First-principles data

According to PBEsol + Landauer transport, F at the grain boundary of a Σ3 (112)[1-10] symmetric tilt bicrystal of fcc Ir (replacing Ir, 5.52 solute atoms per nm²) (remark: the same calculation in r2SCAN missed its lab check on pure metals' clean boundaries; may not be converged) has a specific resistance added to the clean boundary's of 0.203 fΩ m², a specific resistance of 0.766 fΩ m², a mean electron reflection probability of 60.7 % and a Landauer conductance per area of 0.7924 ×10¹⁵ S/m².
According to HSE06, an N dangling bond (backed by three Ga) with added F near the interface of HfO2 on GaN(0001) (1.2 Å into the GaN from interface 2, the N face, (000-1), of GaN against HfO2) (remark: one site in one model; a lower structure may be missing; the passivant doesn't stay bonded at the defect; the defect moves or rebonds away from this site; its depth differs with its charge; this method missed its lab check) has a transition level above valence band of GaN (-1/-2) of 1.28 eV.
According to DD-r2SCAN + one-dimensional multiphonon theory with HSE06 coupling, germanium incorporated on the cadmium sublattice in zincblende CdTe (overall spin moment 0 μB when the defect charge is +2, 1 μB when it is +1) (remark: from an extrapolated curve; other routes probably dominate; such values missed their lab check badly, and real capture can be far faster) has a direct multiphonon capture cross-section at 300 K (electron capture at charge +2) of 4.9e-19 cm².
According to B3LYP-D4/C-PCM, the first transition state in the aqueous cleavage of the Si-Si bond of SiH3-SiH3 (a cluster model of silicon) by F⁻ (no further explicit waters, etchant at 1 mol/L, associative path; at this point: Si-F forms) has a Si-Si distance (bond to the leaving group) of 2.351 Å, a magnitude of the imaginary frequency of 89 cm-1, a Si-F distance (forming bond) of 3.653 Å and an angle between the forming bond and the bond to the leaving group of 71 degrees.
At the HSE06 at r2SCAN's lattice level, a complex of oxygen incorporated on the nitrogen sublattice and gallium incorporated on the aluminum sublattice in 2H-AlN (charge state -1, C1 symmetry, close to Cs) shows a mean distance from O to 3 Al neighbours (for the defect's O) of 1.804 Å.
At the r²SCAN level, F on O's site next to P on Si's site in HfSiO4 in I41/amd (charge -4, C1 symmetry) shows a bond length P-O (at the defect) of 1.665 Å, a mean distance from F to 2 Hf neighbours (for the defect's F) of 2.129 Å and a net spin moment of 0 μB.
At the r2SCAN ΔSCF on HSE06 geometries level, an Al atom (bonded to 4 O at 1.75 to 1.89 Å; 2.4 Å from the defect's centre; 2.2 Å into the amorphous Al2O3 from the interface at the Ga face (0001) of GaN) at an O vacancy with added H (charge +1; 0.7 Å into the amorphous Al2O3 from the interface at the Ga face (0001) of GaN) in a stack of Al<sub>2</sub>O<sub>3</sub> on (0001) GaN (remark: atoms' shifts narrowly missed their lab check; one small model of the interface; the glass has partly ordered; the frozen core made Al's shifts 12% off in test molecules) shows a core-level Al 2p binding-energy shift (relative to the mean line inside the amorphous Al2O3 without the defect) of 0.65 eV.
According to binary-encounter-Bethe (BEB) theory on G0W0 levels//ωB97X-D3(BJ), gaseous CF3C≡CF (name: tetrafluoropropyne) (remark: not checked against measurements) has an electron energy at the peak of the ionization cross section of 108 eV.
According to HSE06 on r2SCAN geometries, an O atom (bonded to 1 In and 2 Ga at 1.81 to 2.12 Å) in amorphous InGaZnO_x (In/Ga/Zn molar ratio 1/4/1) (quenched sample no. 8, free of defects) (remark: such values missed their lab check; a learned potential made the glass) has a quadrupole coupling C_Q of ¹⁷O of 5.49 MHz.
According to r2SCAN+rVV10, the reaction Si-H + CH3OH → Si-OCH3 + H2 of one molecule with one Si-H bond in hydrogenated amorphous Si network (H<sub>12</sub>Si<sub>108</sub>) in which 10% of the atoms are H (at one 1.5 Å bond picked as typical, with the attacked Si bonded to H at 1.50, Si at 2.33, Si at 2.35 and Si at 2.48 Å, and the leaving H to 1 Si, with the molecule beside it, before it reacts) (remark: a learned potential made the glass) has a Bader charge of the attacked Si of 0.61 e, a Bader charge of the leaving H of -0.62 e, a Bader charge of the molecule's O of -1.18 e and a Bader charge of the transferred H of 0.60 e.
At the r2SCAN molecular dynamics level, the recoil ejection of SiBr from the surface of H/Si(111) (initially one H atop each surface Si) with 7.8 × 10¹⁴ cm⁻² of the H replaced by Br (COM kick to SiBr along the outward normal, E<sub>recoil</sub> = 16.16 eV, 3 Si-Si bonds to slab, group's Si at depth 2.23 Å from topmost atom, A<sub>cell</sub> = 1.15 nm², T = 0 K, one run) shows a gain in potential energy (at 81.03 fs) of 8.33 eV, a gain in potential energy (at 95.47 fs) of 9.07 eV and a gain in potential energy (at 110.36 fs) of 9.12 eV.
According to ωB97M-V/SMD//B3LYP-D4, Si–C bond cleavage by aqueous HF<sub>2</sub>⁻ in the low-k organosilicate cluster model Si(CH<sub>3</sub>)(OH)<sub>2</sub>-CH<sub>3</sub> (plus 3 explicit H2O, etchant conc. 1 M, proceeding associatively) (remark: this method missed its lab check) has a gas-phase electronic part of the Gibbs energy barrier at 25 °C of 31.2 kJ/mol, a continuum solvation part of the Gibbs energy barrier at 25 °C of 61.2 kJ/mol, a zero-point part of the Gibbs energy barrier at 25 °C of 6.1 kJ/mol, a thermal enthalpy part of the Gibbs energy barrier at 25 °C of -0.5 kJ/mol and an entropic (-TΔS) part of the Gibbs energy barrier at 25 °C of 53.9 kJ/mol.
According to PBEsol on HSE06 geometries, Ga on Zr's site next to Hf on Zr's site in monoclinic ZrO2 in P21/c (charge 0, spin 1/2, about C1 symmetry, nucleus: O with 3 Zr at 2.05 to 2.21 Å, 2.72 Å from the atom with the most spin) (remark: a lower, rearranged state exists; the sign means little, as η is near 1) has a quadrupole coupling eQVzz/h of ¹⁷O of -1.43 MHz.
According to r²SCAN, an S-substituted N dangling bond (two Si neighbours) near the Si<sub>2</sub>N<sub>2</sub>O/Si(001) interface (depth in a-Si<sub>2</sub>N<sub>2</sub>O = 0.4 Å, relative to interface 1) (remark: one site in one model; shallow levels aren't counted) has a stable charge across the gap of Si of 0.00 e.
At the r²SCAN level, S on O's site next to a vacancy of O in wurtzite ZnO in P63mc (charge 0, Cs symmetry, local vibrational mode: the 2nd highest of 3, in a phonon gap) (remark: its lab check passed, but had no case like this) shows an isotope shift of the harmonic wavenumber (³⁴S in place of ³²S at the defect's S) of -7.3 cm-1.
According to RPBE//r2SCAN+rVV10, the etch step (*O)3Si(OH) + HF(g) + NH3(g) → (*O)3SiF + H2O(g) + NH3(g) (HF replacing OH, with NH3 as the proton's relay) on amorphous SiO<sub>2</sub> surface with 1.4 free OH/nm² (reacting Si initially has O nearest neighbors at 1.62, 1.63, 1.65 and 1.66 Å and loses its bond to the one at 1.62 Å, 1.45 nm² cell) (remark: r2SCAN+rVV10 missed its lab check on barriers; a lower path may exist; one patch of a glass that a learned potential made; one site of one small amorphous model; the surface is metastable, as it has a lower form) has an activation barrier (from the adsorbed state) of 0.73 eV, a transition-state energy (relative to the separated reactants) of -0.05 eV, a reverse barrier (from an intermediate) of 0.15 eV and an overall barrier (largest rise from any state to a later one, desorption included) of 0.73 eV.